Simulation summary

With r²SCAN+rVV10, we obtain for HCl-adsorbed GaN(10$\bar{1}$0) (surface density 6.1 HCl nm⁻², no preadsorbed species) (0.99 nm² surface cell) a mean Bader charge (added H bonded to 1 N) of 0.42 e and a mean H-N bond length (added H bonded to 1 N) of 1.026 Å. Calculations on β-Si3N4(0001) with 6.0 NH2 and 6.0 NH per nm², after adsorbing 4.0 HCl per nm² (1.50 nm² cell) with r²SCAN+rVV10 yield a mean Bader charge (added Cl held by hydrogen bonds alone) of -0.75 e. With r²SCAN+rVV10, we obtain for Cl-terminated Si(111) (one Cl per top Si atom) with 5.2 Cl per nm² additionally adsorbed (1.15 nm² surface cell) (remark: a rebuilt layer, which a real surface needn't reach) a mean Bader charge (added Cl bonded to 1 Si) of -0.76 e and a mean Cl-Si bond length (added Cl bonded to 1 Si) of 2.079 Å. Calculations on initially bare cubic TaN(100), after replacing 2.6 N per nm² by O (0.77 nm² surface cell) with r²SCAN+rVV10 (remark: a rebuilt layer, which a real surface needn't reach; r2SCAN+rVV10's magnetism here may be an artefact; the starting surface has a lower form) yield a mean Bader charge (added O bonded to 1 Ta) of -0.95 e and a mean O-Ta bond length (added O bonded to 1 Ta) of 1.715 Å. Calculations on bare Al(110) following sulfur adsorption, 2.2 × 10¹⁴ cm⁻² S added (0.90 nm² surface cell) with r²SCAN+rVV10 yield a mean Bader charge (added S bonded to 3 Al) of -1.60 e and a mean S-Al bond length (added S bonded to 3 Al) of 2.375 Å. With r²SCAN+rVV10, we obtain for fluorine-modified amorphous Al$_{2}$O$_{3}$ (bare starting surface, 0.9 substitutions/nm², each replacing one O with 2 F) (1.11 nm² surface cell) (remark: a rebuilt layer, which a real surface needn't reach; one patch of a glass that a learned potential made; the slab may be too thin) a mean Bader charge (added F bonded to 2 Al) of -0.91 e and a mean F-Al bond length (added F bonded to 2 Al) of 1.847 Å. Calculations on initially clean monoclinic ZrO$_{2}$($\bar{1}$11) with 1.5 HBr per nm² adsorbed (1.33 nm² surface cell) with r²SCAN+rVV10 yield a mean Bader charge (added H bonded to 1 O) of 0.60 e and a mean H-O bond length (added H bonded to 1 O) of 0.966 Å. Calculations on initially bare wurtzite ZnO(10-10), after adsorbing 0.7 HF per nm² (1.34 nm² cell) with r²SCAN+rVV10 yield a mean Bader charge (added H bonded to 1 O) of 0.59 e and a mean H-O bond length (added H bonded to 1 O) of 0.966 Å. With r²SCAN+rVV10, we obtain for initially bare Mo(100), after adsorbing 5.1 N per nm² (0.79 nm² cell) (remark: r2SCAN+rVV10's magnetism here may be an artefact) a mean Bader charge (added N bonded to 5 Mo) of -1.49 e and a mean N-Mo bond length (added N bonded to 5 Mo) of 2.226 Å. Calculations on a rearranged form of bare monoclinic HfO2(001), after adsorbing 11.4 HBr per nm² (1.05 nm² cell) with r²SCAN+rVV10 (remark: a rebuilt layer, which a real surface needn't reach) yield a mean Bader charge (added Br bonded to 1 Hf) of -0.59 e and a mean Br-Hf bond length (added Br bonded to 1 Hf) of 2.586 Å. With r²SCAN+rVV10, we obtain for InP (110) surface, bare before adsorption, with 2.7 × 10¹⁴ F atoms/cm² adsorbed (1.47 nm² surface cell) (remark: a rebuilt layer, which a real surface needn't reach) a mean Bader charge (added F bonded to 1 P) of -0.83 e and a mean F-P bond length (added F bonded to 1 P) of 1.591 Å. Calculations on initially bare Pt(111), after adsorbing 11.2 O per nm² (0.80 nm² cell) with r²SCAN+rVV10 (remark: a rebuilt layer, which a real surface needn't reach; r2SCAN+rVV10's magnetism here may be an artefact) yield a mean Bader charge (added O bonded to 3 Pt) of -0.77 e and a mean O-Pt bond length (added O bonded to 3 Pt) of 2.007 Å.